Calculated properties

formula  symmetry  case  experimental value  theory  result
AsF6Rb(11-20) surface  R-3, #148  7.6 Å film  -  HSE06@PBE  conduction band minimum below the vacuum level 3.07 eV
corundum-type In2O3(0001) surface  R-3c, #167  9.8 Å film  In2O3 (Ia-3): electron affinity = 4.45 eV  GGA-PBEsol  conduction band minimum below the vacuum level 5.20 eV
Al4Bi2PSb  P3m1, #156  V_P^{0} defect, 32-atom cell  -  r²SCAN  mean outward relaxation of the nearest neighbours around the defect -0.235 Å; maximum atomic displacement in the host lattice 0.966 Å
AlCu  P-1, #2  Ag_Cu defect (site 1 of 3), 20% Ag  -  GGA-PBE  density of states within about 0.4 eV of the Fermi energy 0.215 states/eV per atom